rev-vdW-DF2 gives C-precovered Rh(111) (4.0 C per nm²) with adsorbed HCOO (cell cross-section 1.01 nm^2) (remark: this method missed its lab check on clean surfaces) a formation energy referenced to gas-phase H2O, CH4 and H2 of 1.37 eV and an adsorption energy penalty vs. the clean surface (positive = weaker binding) of 0.24 eV.

rev-vdW-DF2 gives Mo(110) with adsorbed cyclo-C(CHCH2)CHCHCHCH (remark: this method missed its lab check) a formation energy relative to CH4(g) and H2(g) of 4.48 eV.

HISS gives substitutional F on the O site in amorphous In-Ga-O (In:Ga = 1:5) (O site originally coordinated by three Ga at 1.87, 1.91 and 1.92 Å, Fermi level at the CBM, relative to ½F2 and ½O2) (remark: a learned potential made the glass; not checked against measurements; one site in one model; includes a lasting rearrangement of the glass) an E_f (q = +1) of -0.06 eV and an E_f (q = -1) of 0.62 eV.

rev-vdW-DF2 gives the Al-terminated γ-TiAl(110) surface with adsorbed Al(CH3CH(CH3)O)(C2H5) (remark: this method missed its lab check) an E_form using solid Al and CH4, H2O and H2 gases as references of 0.86 eV.